Simulation summary

| Compound | Symmetry | Case | Theory | Remark | Suppression of the phonon thermal conductivity at 300 K [%] | Defect-induced thermal resistivity at 300 K [m K/kW] |
|---|---|---|---|---|---|---|
| 4H-SiC | P63mc | interstitial F, 4H polytype, charge -1, no free-carrier scattering, 1e20 defects/cm³, averaged over directions | HSE06 (partly with r2SCAN force constants) + T-matrix and Boltzmann transport | the same calculation in r2SCAN missed its lab check on dopants that give free carriers; the defect's scattering is probably a little low; from a small supercell, whose images affect the defect strongly | 32 | 1.0 |